Q: What does harmonic transition-state theory on rev-vdW-DF2 give for Mo(NH2)(OH)_ads → Mo(NH2)_ads + OH_ads on Mo2N(001) (β phase, Mo/N surface termination) (remark: this method missed its lab check on barriers; the program warned about an electronic state)?
A: The lg(k_fwd/s⁻¹) at 200 °C is -2.5, the lg(k_fwd/s⁻¹) at 300 °C is 0.2, the lg(k_fwd/s⁻¹) at 400 °C is 2.1 and the log10 kb (s⁻¹ per site, unit coverages) at 300 °C is 9.4.

Task: estimate the harmonic transition-state theory on r2SCAN+rVV10//rev-vdW-DF2 result for the reaction H2* → 2 H* on Ir(111) (remark: the same calculation in rev-vdW-DF2 missed its lab check on barriers; a stray imaginary mode, so a lower structure may lie near; the saddle is mainly another motion than the bond's breaking).
Answer: lg(k_fwd/s⁻¹) at 200 °C 11.3, lg(k_fwd/s⁻¹) at 300 °C 11.3, lg(k_fwd/s⁻¹) at 400 °C 11.3, log10 kb (s⁻¹ per site, unit coverages) at 300 °C 4.4 and log₁₀ of the surface reaction probability per collision from the gas phase at 300 °C -0.2